Compound	System	Method	Remark	net Bader charge of the reacting Al atom at the TS [e]	net Bader charge of the reacting Si atom at the TS [e]
amorphous Al2O3 with 7.2 OH per nm²	reaction SiMe3(OMe) → SiMe3* + OMe* (SiMe3(OMe) = methoxytrimethylsilane), 1.11 nm² cell	r²SCAN+rVV10	one patch of a glass that a learned potential made; the slab has a lower form	2.60	3.01